Simulation summary

We ran r2SCAN+rVV10 with HSE06 band edges on Ni(111) on MgGa2O4(001) (spinel structure) and found that its n-type barrier height is 1.56 eV.

We ran r2SCAN with HSE06 band edges on an iridium/aluminum phosphide (110) stack (remark: this method failed a lab check: a barrier's change between two contacts on one III–V crystal; this method failed a lab check: a barrier's change between two nitrides or other such compounds on Si or Ge) and found that its n-type barrier height is 0.48 eV and its p-type barrier height is 1.78 eV.

When Fm-3m LaS(100) on Fd-3m MgAl2O4(100) is calculated with r2SCAN+rVV10 with HSE06 band edges (remark: this method failed a lab check: a barrier's change between two metals on one substrate), the n-type barrier height is 2.13 eV and the p-type barrier height is 5.14 eV.

When tantalum tetratelluride (100) deposited on aluminum arsenide (110) is calculated with r2SCAN+rVV10 with HSE06 band edges (remark: this method failed a lab check: a barrier's change between two metals on one substrate), the n-type barrier height is 0.90 eV and the p-type barrier height is 1.08 eV.